Computed values

Q: What does optPBE-vdW give for InAl3AsSb3 (Cm)?
A: The hole mass (harmonic mean over directions) is 0.137 m_e.